Simulation summary

- [Ga(C6H6NO6)(H2O)2](aq), octahedral, singlet, ligand bound by 1 amine N and 3 carboxyl O; ligand, in any protonation state: nitrilotriacetate: ωB97M-V/SMD//B3LYP-D4 with no outer waters lowest Wiberg bond order from Ga to the ligand's carboxyl O 0.45, highest Wiberg bond order from Ga to the ligand's carboxyl O 0.46, Wiberg bond order from Ga to the ligand's amine N 0.33, lowest Wiberg bond order from Ga to water 0.35, highest Wiberg bond order from Ga to water 0.40